DFT results

Q: What does r²SCAN-D4//PBE0-D3(BJ) give for the gas-phase reaction Ti(OtBu)4 → Ti(OtBu)3 + OtBu (remark: not checked against measurements)?
A: The bond dissociation enthalpy at 298 K is 414.1 kJ/mol.

Task: estimate the PBE0-D3(BJ) result for the gas-phase reaction W(CO)5(NMe3) → W(CO)4(NMe3) + CO (remark: this method missed its lab check).
Answer: bond dissociation enthalpy at 298 K 179.1 kJ/mol and reaction entropy at 298 K and 1 bar 181 J/(mol K)

Task: estimate the ωB97M(2)//PBE0-D3(BJ) result for the gas-phase reaction LaCl2(NH2) → LaCl2 + NH2 (remark: not checked against measurements).
Answer: bond dissociation enthalpy at 298 K 416.0 kJ/mol

Task: estimate the r²SCAN-D4//PBE0-D3(BJ) result for the gas-phase reaction SiF3(acac) → SiF2(acac) + F (acac: acetylacetonato).
Answer: bond dissociation enthalpy at 298 K 484.4 kJ/mol